DFT results

vdW-DF-cx gives K2ClBr (space group R-3m) (+3% uniaxial strain along [11-20], other dimensions held) a theoretical minimum direct band gap of 4.732 eV.
LAK predicts that monoclinic Ge6 S1 Se2 Te3 (space group No. 12) has a theoretical minimum direct band gap of 0.224 eV.